{"compound": "ordered Sc0.6In0.4N", "space_group": "Immm", "method": "PBE", "remark": "doubtful: it includes the strain energy of another functional's geometry", "formation energy per atom [eV atom⁻¹]": -0.99}